[HISS] V_O with 2 added Cl near the a-SiO2/a-InGaZnO4 interface, 1.3 Å from interface 1 on the amorphous InGaZnO4 side (remark: one site in one model; includes a wider rearrangement of the stack; its depth differs with its charge; the same calculation in HSE06 missed its lab check): Fermi level above the amorphous InGaZnO4 VBM at which charge states +2 and 0 have equal formation energy = 2.17 eV